DFT results

[r²SCAN] Ac2AgO4 in I4/mmm: volume = 16.6 Å3/atom